{"compound": "AsCsS₄Sr", "space_group": "P2₁/m, No. 11", "method": "r2SCAN+rVV10", "b-axis hole effective mass [m_e]": 0.50, "mh at 3° to [100] [m_e]": 13}
{"compound": "Cl₄F₂NpRb₂", "space_group": "C2/m, No. 12", "method": "r2SCAN+U", "3p-projected electron count per Cl site in the occupied bands": 5.5, "mean energy of the filled chlorine 3p states measured from the valence band edge [eV]": -1.66, "2p-projected electron count per F site in the occupied bands": 5.5, "mean energy of the filled fluorine 2p states measured from the valence band edge [eV]": -3.64}